Simulation summary

DFT (PBE) predicts that a (100) slab of manganese gallium silicide Mn₂GaSi (Pmn2₁) (7.7-Å-thick slab) has a magnetic moment of 1.26 μB per atom.